Computed values

HSE06 hybrid DFT run on α-alumina, substitutional Sc impurity at the Al site, charge +1, spin 1/2, about C1 symmetry, nucleus: Sc with 6 O at 1.98 to 2.12 Å, part of the defect, 4.29 Å from the atom with the most spin (remark: transition-metal guests' couplings missed their lab check) finished: ⁴⁵Sc principal hyperfine coupling constant (smallest in magnitude) = 2.92 MHz, principal ⁴⁵Sc hyperfine coupling constant (second largest in magnitude) = 2.98 MHz, ⁴⁵Sc A-tensor principal component of largest magnitude = 8.19 MHz, ⁴⁵Sc hyperfine A_iso (core-polarization term) = -0.17 MHz